Task: estimate the r²SCAN result for orthorhombic TaCoNi (Imma) (remark: doubtful: the cell and its end members may not have kept one structure).
Answer: formation energy referenced to the Fd-3m phases of TaCo2 and TaNi2 15.25 meV per atom